We ran r2SCAN on Rb$_2$OsO$_4$ in C2/m, no. 12 and found that its net magnetic moment μ is 0.00 μB/atom.

When Na$_2$TcO$_3$ in C2/m, no. 12 is calculated with r²SCAN+rVV10, the net magnetic moment μ is 0.00 μB/atom.

We ran r2SCAN on BaHg$_2$In$_2$ in I4/mmm, no. 139 and found that its net magnetic moment μ is 0.00 μB/atom.

When BaRu$_2$O$_5$Cl$_2$ in C2, no. 5 is calculated with r2SCAN, the net magnetic moment μ is 0.00 μB/atom.

We ran PBE on defect chalcopyrite CdAl$_2$Te$_4$ in I$\bar{4}$, no. 82 and found that its net magnetic moment μ is 0.00 μB/atom.

When La$_2$Ni$_2$I in P2/m, no. 10 is calculated with r2SCAN, the net magnetic moment μ is 0.00 μB/atom.

We ran r2SCAN on Cd2ZrSnO6 in R3 and found that its net magnetic moment μ is 0.00 μB/atom.

We ran LAK on T12-Si and found that its net magnetic moment μ is 0.00 μB/atom.